Simulation summary

Q: What does DFT (PBEsol) give for the neutral point defect Vac_S (site 1 of 2) in ordered CdS0.5Te0.5 (R3m, no. 160) (supercell size: 32 atoms)?
A: The average outward displacement of the defect's nearest neighbors is -0.211 Å and the maximum host-atom displacement Δr_max is 1.010 Å.

Task: estimate the DFT (PBEsol) result for the neutral point defect Vac_Ti in Ti2Ni (Fm-3m, no. 225) (supercell size: 24 atoms).
Answer: average outward displacement of the defect's nearest neighbors 0.110 Å and maximum host-atom displacement Δr_max 0.189 Å

Task: estimate the DFT (PBE) result for the neutral point defect Mg_Zn in ZnAgMg2 (Fm-3m, no. 225) (supercell size: 32 atoms).
Answer: average outward displacement of the defect's nearest neighbors 0.092 Å and maximum host-atom displacement Δr_max 0.092 Å

Q: What does PBE+D3(BJ) give for the neutral point defect Vac_Cl (site 4 of 4) in Nb3Cl8 (P-3m1, no. 164) (supercell size: 44 atoms)?
A: The average outward displacement of the defect's nearest neighbors is 0.037 Å and the maximum host-atom displacement Δr_max is 0.110 Å.

Task: estimate the rev-vdW-DF2 result for the neutral point defect Vac_Te (next to 3 W) in WTaTe4 (P-6m2, no. 187) (supercell size: 24 atoms).
Answer: average outward displacement of the defect's nearest neighbors -0.200 Å and maximum host-atom displacement Δr_max 0.257 Å

Q: What does DFT (PBEsol) give for the neutral point defect Ge_Mo in ordered W0.5Mo0.5Ge0.5Si1.5 (P4mm, no. 99) (supercell size: 24 atoms)?
A: The average outward displacement of the defect's nearest neighbors is 0.057 Å and the maximum host-atom displacement Δr_max is 0.084 Å.

Q: What does DFT (PBE) give for the neutral point defect Vac_N in AlGaNAs (R3m, no. 160) (supercell size: 28 atoms)?
A: The average outward displacement of the defect's nearest neighbors is -0.172 Å and the maximum host-atom displacement Δr_max is 1.678 Å.

Q: What does r2SCAN meta-GGA give for the neutral point defect Cu_In (4-fold site) in In5CuSe8 (F-43m, no. 216) (supercell size: 28 atoms)?
A: The average outward displacement of the defect's nearest neighbors is -0.139 Å and the maximum host-atom displacement Δr_max is 0.139 Å.